First-principles data

Q: What does HSE06 on r²SCAN geometries give for an In atom (bonded to 5 O; 3.66 Å from the defect) at an O vacancy holding one H (charge +1; as H on metal; the missing O was bonded to 1 In, 2 Ga and 1 Zn; nearest metals Ga at 1.8 Å, Zn at 2.1 Å, In at 2.3 Å, Ga at 2.3 Å and Ga at 3.4 Å) in am-InGaZnO$_{4}$ (remark: such values missed their lab check, which had only other elements; a learned potential made the glass)?
A: The nuclear quadrupole interaction constant C_Q(¹¹⁵In) is -162 MHz.